Calculated properties

Calculations on gaseous CHFClI⁺ (doublet, cation of: chlorofluoroiodomethane) with ωB97X-D3(BJ) yield a R_C–H of 1.088 angstrom, a R_C–F of 1.310 angstrom, a R_C–Cl of 1.745 angstrom, a R_C–I of 2.177 angstrom, a chlorine–carbon–fluorine angle of 114 ° and a chlorine–carbon–hydrogen angle of 113 °. With ωB97X-D3(BJ), we obtain for the gas-phase abstraction Ru(EtCp)(dmpd) + H → Ru(cyclo[C(CH2CH2)CHCHCHCH])(dmpd) + H2 (dmpd: 2,4-dimethylpentadienyl) a r(C–H) of the reacting bond in the first reactant of 1.10 angstrom, a Mayer bond index for the C-H bond that reacts in the first reactant of 0.97, a Hirshfeld charge of Ru in the first reactant of 0.34 e and a C Hirshfeld charge (reaction site, first reactant) of -0.12 e. Calculations on the gas-phase abstraction Ru(CH2CHCHCH2)(PhEt) + H → Ru(cyclo[C(CH2CH2)CHCHCHCHCH])(CH2CHCHCH2) + H2 (PhEt: ethylbenzene) with ωB97X-D3(BJ) yield a r(C–H) of the reacting bond in the first reactant of 1.10 angstrom, a Mayer bond index for the C-H bond that reacts in the first reactant of 0.97, a Hirshfeld charge of Ru in the first reactant of 0.32 e and a C Hirshfeld charge (reaction site, first reactant) of -0.12 e. Calculations on the gas-phase abstraction Ru(chd)(CO)3 + CH3 → Ru(cyclo[CH2CHCHCHCHCH])(CO)3 + CH4 (chd: 1,3-cyclohexadiene) with ωB97X-D3(BJ) yield a r(C–H) of the reacting bond in the first reactant of 1.10 angstrom, a Mayer bond index for the C-H bond that reacts in the first reactant of 0.94, a Hirshfeld charge of Ru in the first reactant of 0.28 e and a C Hirshfeld charge (reaction site, first reactant) of -0.08 e. Calculations on the gas-phase reaction HN(CH3)2 + Si(O)(OSiH3)3 → CH3NHCH2 + Si(OH)(OSiH3)3 (second reactant: a molecular model of a non-bridging oxygen, which is an Si-O radical; surface modeled: silica) with ωB97X-D3(BJ) yield a r(C–H) of the reacting bond in the first reactant of 1.10 angstrom, a Mayer bond index for the C-H bond that reacts in the first reactant of 0.97 and a C Hirshfeld charge (reaction site, first reactant) of -0.08 e. Calculations on the gas-phase formation of IrH(acac)(CH3)(CO)2 from Ir(acac)(CO)2 and CH4 via oxidative addition (acac: acetylacetonate) with ωB97X-D3(BJ) (remark: a species has a lower, rearranged form) yield a product C-H distance for the bond that was broken of 2.55 angstrom, a C-H Mayer BO (cleaved bond, product) of 0.04, a length of the new iridium–carbon bond in the reaction product of 2.10 angstrom, a MBO of the newly formed Ir–C bond in the product of 0.89, a length of the new iridium–hydrogen bond in the reaction product of 1.57 angstrom and a MBO of the newly formed Ir–H bond in the product of 0.88. With ωB97X-D3(BJ), we obtain for the gas-phase abstraction Cu(iPr-amd) + OH → Cu(CH3CH(CH2)NC(CH3)NCH(CH3)CH3) + H2O (iPr-amd: N,N'-diisopropylacetamidinate) a r(C–H) of the reacting bond in the first reactant of 1.10 angstrom, a Mayer bond index for the C-H bond that reacts in the first reactant of 0.97, a Hirshfeld charge of Cu in the first reactant of 0.36 e and a C Hirshfeld charge (reaction site, first reactant) of -0.13 e. With ωB97X-D3(BJ), we obtain for the gas-phase reaction Ru(C6H6)(chd) + Si(O)(OSiH3)3 → Ru(cyclo[CH2CHCHCHCHCH])(C6H6) + Si(OH)(OSiH3)3 (second reactant: a molecular model of a non-bridging oxygen, which is an Si-O radical; surface modeled: silica; chd: 1,3-cyclohexadiene) a r(C–H) of the reacting bond in the first reactant of 1.10 angstrom, a Mayer bond index for the C-H bond that reacts in the first reactant of 0.94, a Hirshfeld charge of Ru in the first reactant of 0.32 e and a C Hirshfeld charge (reaction site, first reactant) of -0.08 e. Calculations on the reactant complex of the gas-phase abstraction Ir(EtCp)(chd) + CH3 → Ir(cyclo[C(CH2CH2)CHCHCHCH])(chd) + CH4 (doublet; chd: 1,3-cyclohexadiene) with ωB97X-D3(BJ) yield a length of the C–H bond that is cleaved in the reaction of 1.10 angstrom, a C–H Mayer BO (bond cleaved in the reaction) of 0.96, a carbon–hydrogen distance for the bond that the reaction forms of 3.38 angstrom and a MBO(C–H) for the bond formed during the reaction of 0.00. With ωB97X-D3(BJ), we obtain for gaseous CHI3⁻ (doublet, anion of: triiodomethane) a R_C–H of 1.086 angstrom, a minimum center–ligand bond length r(C–I) of 2.113 angstrom, a center-to-ligand d_max(C–I) of 2.718 angstrom, a minimum H-C-I angle of 96 °, a maximum H-C-I angle of 108 ° and a smallest I–C–I bond angle of 113 °. With ωB97X-D3(BJ), we obtain for the gas-phase abstraction In(CH3)3 + OH → In(CH2)(CH3)2 + H2O a r(C–H) of the reacting bond in the first reactant of 1.10 angstrom, a Mayer bond index for the C-H bond that reacts in the first reactant of 0.95, a Hirshfeld charge of In in the first reactant of 0.60 e and a C Hirshfeld charge (reaction site, first reactant) of -0.31 e. With r²SCAN, we obtain for the C-H pair (interstitial C and interstitial H) in Ir (Fm-3m) (108-site supercell) a pair separation r(C–H) for the most stable structure identified of 4.70 angstrom. Calculations on an intermediate of the gas-phase oxidative addition Rh(acac)(CO) + CH4 → RhH(acac)(CH3)(CO) (singlet, with both the old and the new bonds; acac: acetylacetonate) with ωB97X-D3(BJ) yield a length of the C–H bond that is cleaved in the reaction of 1.14 angstrom, a C–H Mayer BO (bond cleaved in the reaction) of 0.82, a rhodium–carbon distance for the bond that the reaction forms of 2.40 angstrom, a MBO(Rh–C) for the bond formed during the reaction of 0.28, a rhodium–hydrogen distance for the bond that the reaction forms of 1.88 angstrom and a MBO(Rh–H) for the bond formed during the reaction of 0.21. With ωB97X-D3(BJ), we obtain for the reactant complex of the gas-phase abstraction Pt(MeCp)(CH3)3 + OH → Pt(MeCp)(CH2)(CH3)2 + H2O (in the doublet electronic state) a length of the C–H bond that is cleaved in the reaction of 1.10 angstrom, a C–H Mayer BO (bond cleaved in the reaction) of 0.95, an oxygen–hydrogen distance for the bond that the reaction forms of 2.77 angstrom and a MBO(O–H) for the bond formed during the reaction of 0.00. Calculations on the gas-phase abstraction Ir(acac)(cod) + H → Ir(cyclo[CH2CH2CHCHCH2CHCHCH])(acac) + H2 (acac: acetylacetonate, cod: 1,5-cyclooctadiene) with ωB97X-D3(BJ) yield a r(C–H) of the reacting bond in the first reactant of 1.10 angstrom, a Mayer bond index for the C-H bond that reacts in the first reactant of 0.94, a Hirshfeld charge of Ir in the first reactant of 0.20 e and a C Hirshfeld charge (reaction site, first reactant) of -0.07 e. Calculations on the product complex of the gas-phase abstraction Pt(CH3)2(cod) + OH → Pt(cyclo[CH2CH2CHCHCH2CHCHCH])(CH3)2 + H2O (doublet; cod: 1,5-cyclooctadiene) with ωB97X-D3(BJ) yield a length of the C–H bond that is cleaved in the reaction of 2.80 angstrom, a C–H Mayer BO (bond cleaved in the reaction) of 0.00, an oxygen–hydrogen distance for the bond that the reaction forms of 0.97 angstrom and a MBO(O–H) for the bond formed during the reaction of 0.92. Calculations on the transition state of the gas-phase abstraction Ru(C2H5)Cp(CO)2 + CH3 → Ru(CH3CH)Cp(CO)2 + CH4 (on the doublet potential energy surface) with ωB97X-D3(BJ) yield a length of the C-H bond being cleaved of 1.28 angstrom, a C-H Mayer bond order (breaking bond) of 0.55, an interatomic distance R(C-H) of the incipient bond of 1.43 angstrom and a MBO of the forming C–H bond of 0.50. Calculations on the transition state of the gas-phase abstraction Rh(C2H4)2(acac) + H → Rh(CH3C(O)CHC(CH2)O)(C2H4)2 + H2 (doublet path; acac: acetylacetonate) with ωB97X-D3(BJ) yield a length of the C-H bond being cleaved of 1.32 angstrom, a C-H Mayer bond order (breaking bond) of 0.51, a length of the forming H–H bond of 0.96 angstrom and a MBO(H–H) for the bond being formed of 0.48. Calculations on gaseous CH2I⁺ (singlet, cation of: iodomethyl radical) with ωB97X-D3(BJ) yield a distance from central C to ligand H of 1.088 angstrom, a R_C–I of 1.925 angstrom, an angle between two C–H bonds of 120 ° and a hydrogen–carbon–iodine angle of 120 °. With ωB97X-D3(BJ), we obtain for the gas-phase abstraction Ru(PhEt)(chd) + CH3 → Ru(cyclo[C(CHCH3)CHCHCHCHCH])(chd) + CH4 (PhEt: ethylbenzene, chd: 1,3-cyclohexadiene) a r(C–H) of the reacting bond in the first reactant of 1.10 angstrom, a Mayer bond index for the C-H bond that reacts in the first reactant of 0.94, a Hirshfeld charge of Ru in the first reactant of 0.32 e and a C Hirshfeld charge (reaction site, first reactant) of -0.07 e. With ωB97X-D3(BJ), we obtain for the reactant complex of the gas-phase abstraction Cu(acac)2 + OH → Cu(CH3C(O)CHC(CH2)O)(acac) + H2O (triplet; acac: acetylacetonate) a length of the C–H bond that is cleaved in the reaction of 1.10 angstrom, a C–H Mayer BO (bond cleaved in the reaction) of 0.95, an oxygen–hydrogen distance for the bond that the reaction forms of 3.69 angstrom and a MBO(O–H) for the bond formed during the reaction of 0.00. With ωB97X-D3(BJ), we obtain for the transition state of the gas-phase oxidative addition CoCp(CO) + CH4 → CoH(CH3)Cp(CO) (S = 0 pathway) a length of the C-H bond being cleaved of 1.56 angstrom, a C-H Mayer bond order (breaking bond) of 0.28, an interatomic distance R(Co-C) of the incipient bond of 2.01 angstrom, a MBO of the forming Co–C bond of 0.74, an interatomic distance R(Co-H) of the incipient bond of 1.44 angstrom and a MBO of the forming Co–H bond of 0.65. With ωB97X-D3(BJ), we obtain for the transition state of the gas-phase abstraction Rh(acac)3 + OH → Rh(CH3C(O)CHC(CH2)O)(acac)2 + H2O (doublet path; acac: acetylacetonate) a length of the C-H bond being cleaved of 1.23 angstrom, a C-H Mayer bond order (breaking bond) of 0.66, an interatomic distance R(O-H) of the incipient bond of 1.32 angstrom and a MBO of the forming O–H bond of 0.37. With ωB97X-D3(BJ), we obtain for the Al(CH2)(CH3)Cl + HCl abstraction channel of the gas-phase Cl + Al(CH3)2Cl reaction a r(C–H) of the reacting bond in the first reactant of 1.10 angstrom, a Mayer bond index for the C-H bond that reacts in the first reactant of 0.93, a Hirshfeld charge of Al in the first reactant of 0.58 e and a C Hirshfeld charge (reaction site, first reactant) of -0.31 e. With PBE0-D3(BJ), we obtain for gaseous CH2NH a R(C-H) of 1.09 angstrom, a R(C-N) of 1.26 angstrom and a R(N-H) of 1.02 angstrom. Calculations on the reactant complex of the gas-phase abstraction Ir(MeCp)(cod) + H → Ir(cyclo[C(CH2)CHCHCHCH])(cod) + H2 (doublet; cod: 1,5-cyclooctadiene) with ωB97X-D3(BJ) yield a length of the C–H bond that is cleaved in the reaction of 1.10 angstrom, a C–H Mayer BO (bond cleaved in the reaction) of 0.96, a H–H distance (bond formed in the reaction) of 7.73 angstrom and a H–H Mayer bond order (bond formed in the reaction) of 0.00. With ωB97X-D3(BJ), we obtain for the gas-phase abstraction Ru(C2H5)Cp(CO)2 + Cl → Ru(C2H4)Cp(CO)2 + HCl a r(C–H) of the reacting bond in the first reactant of 1.10 angstrom, a Mayer bond index for the C-H bond that reacts in the first reactant of 0.97, a Hirshfeld charge of Ru in the first reactant of 0.33 e and a C Hirshfeld charge (reaction site, first reactant) of -0.14 e. Calculations on the SiCl(CH3)3 + Si(O)(OSiH3)3 → SiCl(CH2)(CH3)2 + Si(OH)(OSiH3)3 transition state (gas phase) (doublet path; second reactant: a molecular model of a non-bridging oxygen, which is an Si-O radical; surface modeled: silica) with ωB97X-D3(BJ) yield a length of the C-H bond being cleaved of 1.18 angstrom, a C-H Mayer bond order (breaking bond) of 0.74, an interatomic distance R(O-H) of the incipient bond of 1.40 angstrom and a MBO of the forming O–H bond of 0.24. Calculations on gaseous CHFI2⁻ (doublet, anion of: fluorodiiodomethane) with ωB97X-D3(BJ) yield a R_C–H of 1.089 angstrom, a R_C–F of 1.356 angstrom, a minimum center–ligand bond length r(C–I) of 2.150 angstrom, a center-to-ligand d_max(C–I) of 2.825 angstrom, a fluorine–carbon–hydrogen angle of 110 ° and a minimum F-C-I angle of 109 °. Calculations on the gas-phase abstraction Si(CH3)3(N(CH3)2) + CH3 → Si(CH2)(CH3)2(N(CH3)2) + CH4 with ωB97X-D3(BJ) yield a distance between the newly bonded C and H atoms in the second product of 1.10 angstrom, a MBO(C–H) for the new bond in the second product of 1.00 and a charge on the carbon centre in the second product by Hirshfeld partitioning of -0.17 e. With ωB97X-D3(BJ), we obtain for the gas-phase abstraction Ir(EtCp)(cod) + CH3 → Ir(cyclo[C(CH2CH2)CHCHCHCH])(cod) + CH4 (cod: 1,5-cyclooctadiene) a r(C–H) of the reacting bond in the first reactant of 1.10 angstrom, a Mayer bond index for the C-H bond that reacts in the first reactant of 0.97, a Hirshfeld charge of Ir in the first reactant of 0.19 e and a C Hirshfeld charge (reaction site, first reactant) of -0.12 e. Calculations on gaseous CHFBr2⁻ (doublet, in loosely held pieces, anion of: dibromofluoromethane) with ωB97X-D3(BJ) yield a R_C–H of 1.101 angstrom, a R_C–F of 1.340 angstrom and a closest C-Br distance of 1.885 angstrom.